* wurtzite AlN (P63mc), Li on Al's site next to a vacancy of N, charge -2, spin 1/2, about Cs symmetry, nucleus: N with 4 Al at 1.88 to 1.90 Å, 1.9 Å from the atom with the most spin: DD-PBE0 on HSE06 geometries (remark: the sign means little, as η is near 1) quadrupole coupling eQVzz/h of ¹⁴N 0.10 MHz
* H-terminated Si(100)-(2×1) (one H per dimer atom), band of the C-N stretch of N bonded to C and Mo (mixed with the rock of CH3 bonded to C; skeletal bend at C bonded to three C and N; the 2nd highest in wavenumber of 3 such; one mode per cell) at the reacting site after the step Si-H* + Mo(NtBu)2(NMe2)2 → Si-Mo(NtBu)2(NMe2)* + HNMe2, supercell cross-section 1.2 nm²: DFT (PBEsol) (remark: not checked against measurements; the product may have lower forms) infrared intensity (per cell, field normal to the surface) 0.0 km/mol